Computed values

We ran r2SCAN+rVV10 on a short-circuited Ru(0001)/Hf0.5Zr0.5O2(111)/Ru(0001) capacitor with a polar Pca2_1 film (6 cation planes thick, ordered alloy, hcp Ru strained to fit the film, abrupt single-domain model, polarization counted from cubic fluorite, with Mg in place of all the outermost cations and 1 O removed for each outermost cation at its top interface, polarized toward the top interface, at the interface that the polarization points away from) (remark: not checked against measurements) and found that its area-normalised count of contacts from film oxygen to electrode ruthenium is 11.0 per nm², its shortest O(film)–Ru(electrode) distance is 1.98 Å, its interatomic distance averaged over O(film)···Ru(electrode) contacts is 2.18 Å, its area-normalised count of contacts from film zirconium to electrode ruthenium is 17.7 per nm², its shortest Zr(film)–Ru(electrode) distance is 2.96 Å and its interatomic distance averaged over Zr(film)···Ru(electrode) contacts is 3.45 Å.